First-principles data

r²SCAN run on interstitial Ni atom in sp²-bonded a-BN, charge state q = +1, lowest-energy site per supercell, averaged over supercells (remark: this method missed its lab check; the glass is a bond-switching model) finished: NN distance around Ni = 1.93 angstrom
r²SCAN run on Ge (Fd-3m), Ni on Ge's site at the perfect screw dislocation, Burgers vector 1/2⟨110⟩, line along ⟨110⟩, core structure: glide set, reconstructed with a double period, one defect per 16.1 Å of line finished: shortest interatomic distance to Ni at the core in charge state -1 = 2.29 angstrom, net atomic charge of Ni at the dislocation core from Löwdin population analysis, charge state -1 = 0.54 e, m_Hirshfeld(Ni) at the dislocation core, q = -1 = 0.22 μ_B, separation between the most favourable binding site and the centre of the dislocation core in charge state -1 = 3.0 angstrom, excess Voronoi volume of its most stable site in the clean dislocation core, for charge state -1 = 5.4 %